First-principles data

crystal; symmetry; case; functional; result
V2GaO6; C2/m, monoclinic; -; SevenNet-l3i5 (machine-learned potential); V/N 11.0 Å3/atom
Si5Te6; C2/m; on the lattice of Si5Se6; HSE06; calculated energy gap 0.00 eV
U3ReO12; Im-3m, cubic; (110) biaxial strain, ε = +2.25%; LDA+U; total magnetic moment per atom 0.06 μ_B/atom
ordered Ta1.5Nb0.5O5; Cm, monoclinic; at 4 GPa; HSE06; calculated energy gap 3.36 eV
Co4PtAl5; P4/mmm; +0.8% biaxial strain in the (001) plane; SG4; V/N 12.0 Å3/atom
Pb2CdSnS4; P4mm, tetragonal; (001) biaxial strain, ε = +0.5%; PBEsol; V/N 24.1 Å3/atom
B2 HfRu; Pm-3m; +3% uniaxial strain along [111], other dimensions held; LAK; "N(E) within ~0.2 eV of EF 0.152 states/eV per atom; average vF 7.038 10⁵ m/s; strain-induced change in total energy 14.14 meV atom⁻¹; axial stress under uniaxial loading (tensile positive) 8.576 GPa"
CsAlTe2; Immm, orthorhombic; at 4 GPa; PBEsol; V/N 32.6 Å3/atom